Calculations on the InGaAsSb (100) surface (space group Pmm2) (10.9 Å film) with DFT-PBE yield an electron affinity (EA) of 4.1 eV. With DFT-PBEsol, we obtain for the In₂Ga₃As₅ (100) surface (space group C2) (9.2 Å film) an electron affinity (EA) of 4.0 eV. Calculations on the zinc blende SiGe (110) surface (7.8 Å film, hydrogen-capped) with DFT-PBEsol yield an electron affinity (EA) of 3.4 eV. With DFT-PBE, we obtain for the scheelite-type PbWO₄ (001) surface (space group I4₁/a) (9.2 Å film) an electron affinity (EA) of 4.0 eV. Calculations on the AgAuIn₂O₄ (112̄0) surface (space group P6̄m2) (6.6 Å film) with DFT-r2SCAN yield an electron affinity (EA) of 4.5 eV. Calculations on the Li₂AgAlN₂ (100) surface (space group Pmn2₁) (8.0 Å film) with DFT-PBE (remark: doubtful: the cells may differ in a second way, such as a distortion that only some of them made, so their differences needn't come from the stated change) yield an electron affinity (EA) of 2.3 eV. Calculations on the In₂PSb (112̄0) surface (space group R3m) (4.4 Å film) with DFT-PBE yield an electron affinity (EA) of 3.6 eV. With DFT-r2SCAN, we obtain for the (10-10) surface of AcN (space group P63mc) (14.7 Å film) an electron affinity (EA) of 1.6 eV. With DFT-r2SCAN, we obtain for a (110) film of KCl (about 11 Å thick, with Ag for the outermost K) an electron affinity (EA) of 4.4 eV. With DFT-PBE, we obtain for the neutral chlorine vacancy (V_Cl) in a sheet of Cu₂WP₂Cl₂ (28-atom cell) (remark: doubtful) an electron affinity (EA) of 4.6 eV. With PBE0@PBE, we obtain for the Mg₄PBr₅ (101̄0) surface (space group P6̄2m) (6.8 Å film) an electron affinity (EA) of 2.6 eV. With DFT-HSE06, we obtain for the HfSiO₄ (101̄0) surface (space group P6₃mc) (5.1 Å film) an electron affinity (EA) of 2.7 eV. Calculations on the (010) surface of Ge2SiN4 (space group P21/m) (7.6 Å film) with DFT-PBEsol yield an electron affinity (EA) of 5.0 eV. Calculations on the orthorhombic PbCl₂ (010) surface (6.7 Å film) with WC yield an electron affinity (EA) of 4.6 eV. With DFT-PBEsol, we obtain for the Ga₂NP (112̄0) surface (space group P3m1) (7.0 Å film) an electron affinity (EA) of 4.3 eV. When PbSe (Fm-3m) is measured, the electron affinity is 4.2 eV. Calculations on the rock salt PbSe (001) surface (space group Fm3̄m) (12.2 Å film) with SCAN yield an electron affinity (EA) of 3.4 eV. With HSE06+D3(BJ), we obtain for a free-standing 2D crystal of Bi₂Sb₂Se₃STe₂ (space group Pm) (1 layer) (remark: doubtful) an electron affinity (EA) of 4.5 eV. With DFT-PBEsol, we obtain for the In₂GaAlP₄ (112̄0) surface (space group P3m1) (10.1 Å film) an electron affinity (EA) of 3.9 eV. Calculations on the MgFeF₄ (100) surface (space group Cmmm) (6.7 Å film) with HSEsol yield an electron affinity (EA) of 3.5 eV. Calculations on the Ga₂AlNAs₂ (010) surface (space group Imm2) (3.8 Å film) with DFT-HSE06 yield an electron affinity (EA) of 3.5 eV. With DFT (LDA), we obtain for the (100) surface of matlockite PbFCl (space group P4/nmm) (6.0 Å film) an electron affinity (EA) of 3.2 eV. With PBEsol+D3(BJ), we obtain for a free-standing 2D crystal of Hg₃AsSe₃SI (space group P6₃mc) (2 layers) (remark: doubtful) an electron affinity (EA) of 3.8 eV. In the lab, TiO2 (phase not stated) shows an electron affinity of 4 eV. Calculations on the (100) facet of TiO₂(B) (space group C2/m) (17.5 Å film) with DFT-PBEsol yield an electron affinity (EA) of 4.7 eV. Calculations on the (010) surface of Ga2AlAs2Sb (space group Cm) (8.4 Å film) with DFT-PBE yield an electron affinity (EA) of 4.0 eV.